Simulation summary

amorphous 2:1:3 indium-gallium-zinc oxide, O atom (bonded to 1 In and 3 Zn; 2.61 Å from the defect) at an O vacancy holding one H (charge -1; as H on metal; the missing O was bonded to 1 In and 2 Zn; nearest metals Zn at 1.2 Å, In at 1.8 Å, Zn at 2.0 Å, Zn at 3.2 Å and Zn at 3.3 Å) by LAK on r2SCAN geometries (remark: such values missed their lab check; a learned potential made the glass; it may ionize in a larger cell; metals trap two of the electrons, and in HSE06 such forms are almost never as stable as charge +1) -> electric quadrupole coupling constant C_Q of the O-17 nucleus -2.58 MHz
ZrSiO4 [I41/amd], Al on Si's site next to P on Si's site, charge +1, spin 1/2, about Cs symmetry, nucleus: P with 4 O at 1.54 Å, part of the defect, 5.24 Å from the atom with the most spin by r2SCAN on HSE06 geometries -> spin density integrated over the atom's Voronoi cell 0.000 electrons
*SiH(CH<sub>3</sub>)<sub>3</sub> → *Si(CH<sub>3</sub>)<sub>3</sub> + *H on CH<sub>3</sub>*-precovered Ru(0001), 5.9 CH<sub>3</sub>* nm⁻², 1.02 nm² surface supercell by harmonic transition-state theory on optB88-vdW//rev-vdW-DF2 (remark: the same calculation in rev-vdW-DF2 missed its lab check on clean surfaces' barriers; an adsorbed state may be short-lived; may be too fast, as any rise to the separated fragments isn't counted) -> log10 of the forward rate coefficient in s⁻¹ at 200 °C 7.8, log10 of the forward rate coefficient in s⁻¹ at 300 °C 8.4, log10 of the forward rate coefficient in s⁻¹ at 400 °C 8.8
N out-diffusion at Si-terminated PtSi(011), b < a < c, 1.3 N/nm², deeper (2.37–4.73 Å) to shallower (≤ 2.37 Å) most stable site by r2SCAN+rVV10 on rescaled rev-vdW-DF2 geometries (remark: not checked against measurements) -> E<sub>a</sub> (overall, without ZPE) 1.01 eV